HSE06 gives an interstitial aluminum atom in α-Si3N4 (space group P31c) (remark: a lower state may be missing; the guest may have taken a host atom's site; this method missed its lab check on levels) a zero phonon line (hole capture at charge 0) of 3.36 eV, a relaxation energy (hole capture at charge 0) of 0.88 eV, an emission peak if radiative (hole capture at charge 0) of 2.48 eV and an emission width at 300 K (hole capture at charge 0) of 0.64 eV.
r²SCAN-D4//PBE0-D3(BJ) gives the gas-phase reaction AlH2Cp → AlHCp + H (remark: not checked against measurements) a reaction enthalpy at 298 K of 315.3 kJ/mol.
r²SCAN on r²SCAN+rVV10 geometries gives one N2 molecule in SiO2 glass with six Si atoms per OH group (represented by Si36O75H6) (most stable location in one simulation box, center-to-nearest-atom distance in undisturbed glass: 3.08 Å, shortest contact: N···H 2.91 Å) (remark: not checked against measurements; the glass is a bond-switching model) a solution energy (from the free gas, negative if bound) of -0.03 eV.
optB88-vdW//rev-vdW-DF2 gives H2 adsorbed on Rh(111) precovered with 9.9 CO per nm² (1.01 nm² cell) (remark: the same calculation in rev-vdW-DF2 missed its lab check on clean surfaces) an adsorption energy (negative if bound) of -0.08 eV.
rev-vdW-DF2//r²SCAN+rVV10 predicts that the reaction H(g) + Cl* → HCl(g) (abstraction by a radical) at a surface Si atom on Cl-covered Si(110) (1.25 nm² cell) (remark: not checked against measurements; includes the strain of a crowded layer) has an adsorption energy before reaction (negative if bound) of -0.08 eV, a reaction energy (from the separated reactants to the separated products) of -1.09 eV, a reaction energy (from the separated reactants to the adsorbed products, before desorption) of -1.30 eV and a desorption energy of the gaseous product of 0.22 eV.
PBEsol on r²SCAN+rVV10 geometries gives paired Sc_Ga substituents at the 180° DW on (10-10) in wz-GaN (IDB* (zigzag) domain wall, total defect charge q = 0, defect at x, y, z = (0.333, 0.667, 0) and (-0.667, -0.333, 0) in the non-polar parent phase cell, one per 99 Å² of wall area, no bowing or kinks during wall motion) (remark: not checked against measurements) a highest overall climb for the wall to pass the defect (easier direction) of 3.420 eV, a highest overall climb for the wall to pass the defect (harder direction) of 3.421 eV and a barrier for the same area of wall without the defect of 3.305 eV.
rev-vdW-DF2 predicts that CCCCC on Ru(10-15) (remark: this method missed its lab check) has a formation energy (against CH4(g) and H2(g)) of 6.62 eV.
HSE06 on r²SCAN geometries gives an O atom (bonded to 1 Ga and 2 Zn; 3.12 Å from the defect) at an O vacancy holding one H (charge +1; as H on metal; the missing O was bonded to 1 In, 1 Ga and 2 Zn; nearest metals Ga at 1.8 Å, Zn at 2.0 Å, Zn at 2.4 Å, In at 2.6 Å and Zn at 3.5 Å) in amorphous In-Ga-Zn oxide (In:Ga:Zn = 2:1:3) (remark: such values missed their lab check; a learned potential made the glass) a quadrupole coupling C_Q of ¹⁷O of -3.92 MHz.
optB88-vdW//rev-vdW-DF2 predicts that Zn(C2H5)2 on Ir(111) (remark: the same calculation in rev-vdW-DF2 missed its lab check on binding energies; some starts fell apart, so it may be short-lived) has a harmonic free energy of adsorption at 10 Pa (200 °C) of -0.41 eV, a harmonic free energy of adsorption at 10 Pa (300 °C) of -0.12 eV and a harmonic free energy of adsorption at 10 Pa (400 °C) of 0.17 eV.
r²SCAN on r²SCAN+rVV10 geometries gives a Cl atom (bonded to Al of the surface; Cl-surface Al 2.13 Å) of reacted SiH2Cl2 (split into SiH2 (on O) and 2 × Cl (on Al)) on bare α-Al2O3(0001) (coverage 0.73 per nm²) (remark: other products may be lower) a Bader charge of Cl (ground state) of -0.82 e, a Bader charge of Cl (with the core hole, counting its charge) of 0.03 e and an adsorbate's gain of Bader electrons with the core hole (which overstates the charge transfer) of 0.14.
HSE06 predicts that a niobium substitutional on silicon in α-quartz SiO2 (space group P3_221) (μ_tot(q = -1) = 2 μB, μ_tot(q = -2) = 1 μB) (remark: a lower electronic state was found; from an extrapolated curve; such values missed their lab check) has a relaxation energy (charge -2, from the geometry of charge -1) of 3.09 eV.
ωB97M-V//ωB97X-D3(BJ) gives the dissociation of CF3CHFCHF2⁺ into CF3CHF⁺ and CHF2 in the gas phase (parent molecule: 1,1,1,2,3,3-hexafluoropropane) (remark: not checked against measurements) a dissociation energy at 0 K of 1.72 eV.
r2SCAN predicts that an O atom (bonded to 3 In and 1 Zn; 3.02 Å from the defect) at an O vacancy (charge +2; the missing O was bonded to 2 In and 2 Ga; nearest metals In at 2.2 Å, In at 2.5 Å, Ga at 2.5 Å, Ga at 2.6 Å and In at 3.0 Å) in amorphous phase of In-Ga-Zn-O with 2:1:1 cation stoichiometry (remark: such values missed their lab check; a learned potential made the glass; includes a lasting rearrangement of the glass) has a quadrupole coupling C_Q of ¹⁷O of -2.47 MHz and a field-gradient asymmetry η of 0.18.
rev-vdW-DF2 on r²SCAN+rVV10 geometries predicts that one N2 molecule in non-crystalline AlN (most stable location in one simulation box, center-to-nearest-atom distance in undisturbed glass: 2.49 Å, shortest contact: N···Al 2.07 Å) (remark: not checked against measurements; a learned potential made the glass; for the intact gas, which may also react with the glass; the gas is partly an ion, which semilocal DFT favours) has a solution energy (from the free gas, negative if bound) of 1.48 eV.
rev-vdW-DF2 gives the surface reaction CHNH_ads → CH_ads + NH_ads over Pt(111) a C-N distance in the transition state (breaking bond) of 1.76 Å, a magnitude of the transition state's imaginary frequency (rigid slab) of 389 cm-1, a net Bader charge on the adsorbate in the transition state of -0.42 e and a zero-point correction to the forward barrier of -0.08 eV.
a collision-limit estimate on CCSD(T)//PBE0-D3(BJ) gives the gas-phase reaction TiEt → Ti + Et (remark: not checked against measurements; a ground state's spin is unsure) a log10 of an upper bound on the high-pressure rate constant in s⁻¹ (200 °C) of -2.5, a log10 of an upper bound on the high-pressure rate constant in s⁻¹ (300 °C) of 0.9 and a log10 of an upper bound on the high-pressure rate constant in s⁻¹ (400 °C) of 3.2.